DFT results

Calculations on orthorhombic IrRu7O16(010) surface (Immm) with r2SCAN meta-GGA yield a work function of 5.66 eV.

Calculations on monoclinic ThY4N5 (C2/m) with r2SCAN meta-GGA yield a density of 7.16 g/cm³, an energy above competing phases of 7 meV/atom, a cohesive energy of 6.55 eV/atom and a states at Fermi level of 0.16 per eV per atom.

Calculations on the (001) surface of Sr3Be2ZnSi3 (Cmcm) with r2SCAN meta-GGA yield a work function of 1.87 eV.

With r2SCAN meta-GGA, we obtain for the (001) surface of layered perovskite Sr2MoO4 (I4/mmm) a surface energy of 0.86 J/m².

With r2SCAN meta-GGA, we obtain for PtGaSn (F-43m) a density of 10.62 g/cm³, an energy above competing phases of -6 meV/atom, a cohesive energy of 4.47 eV/atom and a states at Fermi level of 0.30 per eV per atom.

With r2SCAN meta-GGA, we obtain for orthorhombic B11C12N9 (Fmm2) a net moment of 0.00 μB per atom.

Calculations on hexagonal Au2LaCsAs2 (P6_3/mmc) with r2SCAN meta-GGA yield a shear modulus of 27 GPa and a Young's modulus of 68 GPa.

Calculations on monoclinic Zr2YLaS6 (P2_1/m) with r2SCAN meta-GGA yield a volume of 21.9 Å³ per atom.